## WCr4Ga (F-43m), copper atom occupying a chromium lattice site, 1/16 substitution
MVS results
electronic density of states near the Fermi level (within about 0.4 eV): 0.702 states/eV per atom